First-principles data

## TaTi2N3 in No. 38
PET-OMAD-S (machine-learned potential) results
lowest optical phonon at the zone centre (negative if imaginary): 149.8 cm⁻¹

## B11 TiAg in No. 129, [100], [001] shear strain component = +3.6%
DFT (LDA) results
lowest optical phonon at the zone centre (negative if imaginary): 96.99 cm⁻¹

## ScZrCu2 in P4mm
DFT-HSE06 results
lowest optical phonon at the zone centre (negative if imaginary): 132.2 cm⁻¹

## TiMoGe2Si2 in No. 38, +1% axial strain in the [001] direction
CHGNet 0.3.0 (machine-learned potential) results
lowest optical phonon at the zone centre (negative if imaginary): -42.68 cm⁻¹